- BaO₃Si (#15), at a temperature of 300 K: DFT-r2SCAN frequency below which heat is carried in 100 nm grains (50%) 52 cm-1, frequency below which heat is carried in 100 nm grains (90%) 151 cm-1
- Mg2Mn3O8 (C2/m), at 600 K: r2SCAN+U frequency below which heat is carried in 100 nm grains (50%) 119 cm-1, frequency below which heat is carried in 100 nm grains (90%) 281 cm-1